Calculated properties

disordered RuO2 layer on Ru(0001), with 3.8 OH per nm² (a model of ruthenium's native oxide) versus methylated amorphous SiO2 (a model of SiOCH), with 2.8 Si-CH3 and 1.4 OH per nm², initial uptake of bis(ethylcyclopentadienyl)ruthenium with no inhibitor, precursor at 10 Pa; transition-state theory on r2SCAN+rVV10 (no better than guessing on published processes) (remark: this method missed its lab check on sticking probabilities; first steps on ideal surfaces, not a film's selectivity; one patch of a glass that a learned potential made; the slab may have a lower form; this approach missed its lab check on selectivity; uptake on SiOCH may be too high; uptake on oxidised Ru is rough); log10(rate on oxidised Ru / rate on SiOCH) at 250 °C 17.6